Computed values

ordered In1.5Al0.5Se3 [R3], biaxially strained by +1.5% in the (0001) plane, cell otherwise fixed by SevenNet-0 (machine-learned potential) => E_strained − E_unstrained 4.829 meV/atom, mean biaxial stress (tension positive) 1.955 GPa
AlGaSe2 [Cm] by r²SCAN+D3(BJ) => hole conductivity effective mass (directional harmonic mean) 0.804 m0
SnSc2Te [C2/m] by DFT (r2SCAN) => average DOS within approximately ±0.4 eV of the Fermi level 0.245 states/eV per atom, maximum phonon frequency at Γ (simulation cell) 220.7 cm-1
AsTe3 [Pmmm], at the lattice parameters of SbTe3 by DFT-PBEsol => lowest q = 0 optical phonon frequency ν_opt (minus sign if imaginary) -66.18 cm-1